Calculated properties

Within DFT-r2SCAN, an In atom (neighbours O at 2.12, 2.15, 2.30, 2.31, 2.39 and 2.58 Å; H at 1.84 Å; nearest metal In at 3.14 Å; 1.84 Å from the defect) at interstitial H (charge -1; as H on metal; nearest metals In at 1.8 Å, In at 2.0 Å, In at 2.2 Å, In at 3.0 Å and In at 3.4 Å) in amorphous In2O3 (remark: such values missed their lab check, which had only other elements; a learned potential made the glass; usually not the lowest form at this charge; includes a lasting rearrangement of the glass; the sign means little, as η is near 1) is found to have a quadrupole coupling C_Q of ¹¹⁵In of 221 MHz and a field-gradient asymmetry η of 0.95. An In atom (bonded to 6 O; to 5 O without the defect; 2.69 Å from the defect) at interstitial H (charge -1; as a hydroxyl; nearest metals In at 2.5 Å, In at 2.7 Å, Ga at 2.9 Å, In at 3.0 Å and Ga at 3.0 Å) in amorphous InGaZnO4 of low density (5.53 g/cm³) was studied in DFT-r2SCAN (remark: such values missed their lab check, which had only other elements; a learned potential made the glass; it may ionize in a larger cell; metals trap two of the electrons, and in HSE06 such forms are almost never as stable as charge +1), where its quadrupole coupling C_Q of ¹¹⁵In equals -313 MHz and its field-gradient asymmetry η equals 0.10. An In atom (bonded to 6 O at 2.08 to 2.33 Å) in amorphous oxide of In and Ga in the atomic ratio 1:1 (no defects, quench #4) was studied in HSE06 on r2SCAN geometries (remark: such values missed their lab check, which had only other elements; a learned potential made the glass), where its quadrupole coupling C_Q of ¹¹⁵In equals -175 MHz. An In atom (bonded to 5 O; 3.25 Å from the defect) at interstitial H (charge +1; as a hydroxyl; nearest metals Zn at 2.2 Å, Zn at 2.6 Å, In at 2.6 Å, In at 2.7 Å and In at 2.8 Å) in amorphous In-Ga-Zn oxide (In:Ga:Zn = 4:2:3) was studied in DFT-r2SCAN (remark: such values missed their lab check, which had only other elements; a learned potential made the glass), where its quadrupole coupling C_Q of ¹¹⁵In equals 167 MHz and its field-gradient asymmetry η equals 0.39.